DFT results

4H-carborundum, complex formed by the carbon vacancy and germanium incorporated on the silicon sublattice, 4H polytype, charge +1, spin 1/2, on the hexagonal site of Si and the quasi-cubic site of C, about Cs symmetry, nucleus: C with 4 Si at 1.85 to 1.89 Å, 1.85 Å from the atom with the most spin, mean of 2 alike
functional: r2SCAN on HSE06 geometries
remark: in a test radical the isotropic part was over 25% off the all-electron value
A_iso(¹³C): 18.5 MHz
dipolar part of the ¹³C hyperfine interaction, (A∥ − A_iso)/2: 3.08 MHz